DFT results

WAl in P4/nmm by WC -> calculated bandgap energy 0.00 eV